Computed values

Formula	Symmetry	System	Functional	Remark	Result
CdAc2O4	I4/mmm, no. 139	in the unit cell of MgAc2O4	HSE06 hybrid DFT	doubtful	calculated band gap Eg 0.21 eV
CsSnO6I	P312, no. 149	-	r2SCAN meta-GGA	-	min. optical phonon freq. at Γ (imag. as negative) 53.91 cm-1